First-principles data

Within r2SCAN meta-GGA, magnesium manganese titanium sulfide (Mg₂Mn₃TiS₈) (space group C2/m) is found to have a single-crystal elastic constant C11 of 110 GPa, a single-crystal elastic constant C12 of 55.1 GPa, a single-crystal elastic constant C13 of 44.1 GPa, a single-crystal elastic constant C22 of 115 GPa, a single-crystal elastic constant C23 of 51.0 GPa and a single-crystal elastic constant C33 of 121 GPa.

Within r2SCAN meta-GGA, Ca₂GeSi (space group P2₁/m) is found to have a plasma energy of 2.81 eV, a root-mean-square Fermi velocity of 4.59 ×10⁵ m/s, a ρ_0λ product of 30.8 ×10⁻¹⁶ Ω m², a lowest plasma frequency ω_p of 2.03 eV, a largest intraband plasma frequency of 3.40 eV and a resistivity–mean free path product along the best axis of 21.1 ×10⁻¹⁶ Ω m².

intermetallic MgCrAu₆ (space group P4/mmm) was studied in r2SCAN meta-GGA, where its 3d-projected local density of states at the Fermi level per eV per chromium atom equals 0.42 and its 5d-projected local density of states at the Fermi level per eV per gold atom equals 0.094.

PaGeO₄Cl (space group C2/m) was studied in r2SCAN meta-GGA, where its E_above_hull equals 40 meV atom⁻¹, its cohesive energy of the solid equals 5.95 eV atom⁻¹, its ρ equals 5.92 g/cm³ and its formation energy with SOC equals -2.690 eV atom⁻¹.

Within r2SCAN meta-GGA, intermetallic ScPd₅ (space group Cmmm) is found to have an ε_2^inter(0.5 eV) of 48, an ε_2^inter(0.75 eV) of 48, an ε_2^inter(1 eV) of 34, an ε_2^inter(1.25 eV) of 32, an ε_2^inter(1.5 eV) of 28 and an ε_2^inter(2 eV) of 18.

Within r2SCAN meta-GGA, yttrium cobalt germanide (Y₃Co₄Ge₄) (space group Immm) is found to have a 4d-projected local density of states at the Fermi level per eV per yttrium atom of 0.23, a 3d-projected local density of states at the Fermi level per eV per cobalt atom of 0.39, a 4s-projected local density of states at the Fermi level per eV per germanium atom of 0.009 and a 4p-projected local density of states at the Fermi level per eV per germanium atom of 0.16.

intermetallic Co₂RhPt (space group I4/mmm) was studied in r2SCAN meta-GGA, where its volume equals 13.1 Å^3/atom.

strontium aluminum telluride (SrAl₂Te₄) (space group P4/nbm) was studied in HSE06 hybrid DFT, where its theoretical bandgap energy equals 2.16 eV.

Within r2SCAN+U, (NH4)2NaCrF6 (space group Fm-3m) is found to have a K/G of 2.40, a longitudinal wave velocity of 5.32 km s⁻¹, a transverse sound velocity of 2.76 km s⁻¹, a Debye sound velocity v_D of 3.08 km s⁻¹, a Debye temperature of 451 K and an amorphous limit of the lattice thermal conductivity of 1.5 W/m-K.

SrAlF6 (space group Fm-3m) was studied in r2SCAN meta-GGA, where its net magnetization equals 0.078 T and its spin polarization P at the Fermi energy equals -100 %.

lithium barium arsenide (Li₄BaAs₂) (space group R-3m) was studied in r2SCAN shifted to the HSE06 gap, where its index of refraction at 589 nm for light polarized perpendicular to the c-axis equals 3.55 and its refractive index along the c axis at 589 nm equals 4.20.

Within r2SCAN meta-GGA, barium ruthenium zinc hydride (BaRuZnH₆) (space group P312) is found to have an electron eff. mass (ab plane) of 1.5 m0 and a conduction-band effective mass along c of 0.94 m0.

Within r2SCAN meta-GGA, scandium nickel germanide (Sc₄Ni₇Ge₆) (space group Im-3m) is found to have a germanium 4p occupation number per atom of 3.1 and a centre of gravity of the occupied Ge 4p states with respect to the Fermi energy of -3.80 eV.

Within r2SCAN meta-GGA, intermetallic MoPd₅Cu₄ (space group P4/mmm) is found to have a plasma energy of 5.39 eV, a root-mean-square Fermi velocity of 5.37 ×10⁵ m/s, a ρ_0λ product of 10.2 ×10⁻¹⁶ Ω m², a lowest plasma frequency ω_p of 4.40 eV, a largest intraband plasma frequency of 5.82 eV and a resistivity–mean free path product along the best axis of 8.61 ×10⁻¹⁶ Ω m².

Within r2SCAN meta-GGA, yttrium nickel ruthenium silicide (YNiRuSi₂) (space group I-4m2) is found to have a reflectivity (450 nm) of 39 %, a reflectivity (550 nm) of 48 %, a reflectivity (633 nm) of 59 % and a reflectivity (650 nm) of 58 %.

Within r2SCAN meta-GGA, intermetallic Hf₂ZrTaFe₈ (space group P3m1) is found to have a net magnetization of 1.03 T and a spin polarization P at the Fermi energy of 16 %.